DFT results

Formula & Space group & Functional & Result & lab value \\
\hline
Fr2BaNb2O7 & C2/m, No. 12 & HSE06 hybrid DFT & calculated least direct gap 3.99 eV; calculated band gap with spin-orbit coupling 3.46 eV; calculated least direct gap with spin-orbit coupling 3.90 eV & - \\
BaCaAg2P2 & P-3m1, No. 164 & r2SCAN meta-GGA & calculated least direct gap 0.73 eV & - \\
Ag2Pd(NO2)4 & P21/c & HSE06 hybrid DFT & calculated least direct gap 3.54 eV; calculated band gap with spin-orbit coupling 3.52 eV & - \\
SrO & P63/mmc, No. 194 & HSE06 hybrid DFT & calculated least direct gap 4.53 eV; calculated band gap with spin-orbit coupling 4.53 eV & SrO (Fm-3m): band gap = 5.8 eV; SrO (NaCl structure, Fm-3m): smallest direct gap = 5.79 eV (2 K, at X) \\
MgV3O6 & P1, No. 1 & HSE06 hybrid DFT & calculated least direct gap 1.96 eV & - \\
Cd5(BO3)3Cl & Cm, No. 8 & HSE06 hybrid DFT & calculated least direct gap 3.63 eV; calculated band gap with spin-orbit coupling 3.51 eV & - \\
EuUBr6 & C2/c & HSE06 hybrid DFT & calculated least direct gap 1.30 eV & - \\
BaRh2O6 & P-31m, No. 162 & HSE06 hybrid DFT & calculated least direct gap 1.43 eV & - \\
Rb2NaBiCl6 & P21/c, No. 14 & HSE06 hybrid DFT & calculated least direct gap 4.97 eV; calculated band gap with spin-orbit coupling 3.83 eV; calculated least direct gap with spin-orbit coupling 3.83 eV & - \\
TlSc3(BO3)4 & R32, No. 155 & HSE06 hybrid DFT & calculated least direct gap 2.82 eV; calculated band gap with spin-orbit coupling 2.83 eV; calculated least direct gap with spin-orbit coupling 2.83 eV & - \\
K2Al(CO3)(PO4) & P21/m & HSE06 hybrid DFT & calculated least direct gap 6.94 eV; calculated band gap with spin-orbit coupling 6.94 eV & - \\
Ca2CuTaO6 & P21/m & HSE06 hybrid DFT & calculated least direct gap 1.27 eV; calculated band gap with spin-orbit coupling 1.03 eV; calculated least direct gap with spin-orbit coupling 1.27 eV & - \\
CsOsHCl6 & P-1, No. 2 & HSE06 hybrid DFT & calculated least direct gap 1.67 eV & - \\
MgCdTe2 & Cm & GW (G₀W₀@r2SCAN) & calculated least direct gap 2.84 eV; quasiparticle weight at valence top 0.78; quasiparticle weight at conduction bottom 0.80; calculated band gap with spin-orbit coupling 2.60 eV; calculated least direct gap with spin-orbit coupling 2.60 eV & - \\
CuZnF5 & C2/c, No. 15 & HSE06 hybrid DFT & calculated least direct gap 3.00 eV & - \\
Na2VBr4 & Cmmm, No. 65 & HSE06 hybrid DFT & calculated least direct gap 3.93 eV & - \\
Li14P2O3N6 & P-3 & HSE06 hybrid DFT & calculated least direct gap 5.33 eV; calculated band gap with spin-orbit coupling 5.19 eV & - \\
RbCd2GaO4 & I-42m & r2SCAN meta-GGA & calculated least direct gap 1.40 eV & - \\
Mg(NO3)3 & Cc & HSE06 hybrid DFT & calculated least direct gap 0.27 eV & - \\
In(SeO3)F & P21/m, No. 11 & HSE06 hybrid DFT & calculated least direct gap 5.18 eV; calculated band gap with spin-orbit coupling 4.46 eV & - \\
BaBr2F8 & I-4, No. 82 & HSE06 hybrid DFT & calculated least direct gap 5.24 eV; calculated band gap with spin-orbit coupling 5.19 eV & - \\
AlTe & P-3m1, No. 164 & HSE06 hybrid DFT & calculated least direct gap 2.18 eV; calculated band gap with spin-orbit coupling 1.43 eV; calculated least direct gap with spin-orbit coupling 2.11 eV & - \\
BaAg4Cu3F12 & Im-3, No. 204 & r2SCAN meta-GGA & calculated least direct gap 1.02 eV & - \\
Sn2GeI6 & P-31m, No. 162 & HSE06 hybrid DFT & calculated least direct gap 2.38 eV; calculated band gap with spin-orbit coupling 2.20 eV; calculated least direct gap with spin-orbit coupling 2.20 eV & - \\